Mo2N (I41/amd), randomly placed Si atoms on Mo sites, 6.2 per 100 lattice sites, or 9% of the Mo sites
functional: PBEsol
remark: the perfect host distorts too; even the perfect host changes shape in PBEsol, so it may not keep this structure; a cell changed shape, which a film might not allow
D_calc: 9.16 g/cm³
(V − V_perfect)/V_perfect at equal number of lattice sites (uncertainty ≥ 0.5 pp): -1.8 %

V_O+H+F near the interface of amorphous Al₂O₃ on amorphous InGaZn₄O₇, depth in a-Al₂O₃ = 0.2 Å, relative to interface 1
functional: TASK
remark: one site in one model; one charge is only metastable; the same calculation in HSE06 missed its lab check
(+2/+1) charge transition level above the a-InGaZn₄O₇ VBM: 3.80 eV